Calculated properties

* Cu2ZnGeTe4 [I-42m], r2SCAN structure: r2SCAN+SOC + Boltzmann transport with a constant mean free path (remark: not checked against measurements; without dispersion, so weakly bound layers or chains may lie too far apart; its Fermi surface is small, so slight doping could change this greatly; it has a gap, or nearly one, in some functional, so may be no metal) three-axis average of the transverse orbital MR at a field-mean free path product of 100 T nm 3.1 %, three-axis average of the transverse orbital MR at a field-mean free path product of 1000 T nm 180 %, relative resistivity change from orbital motion in a longitudinal magnetic field, averaged over three axes at Bℓ = 100 T nm 0.21 %, relative resistivity change from orbital motion in a longitudinal magnetic field, averaged over three axes at Bℓ = 1000 T nm 1.8 %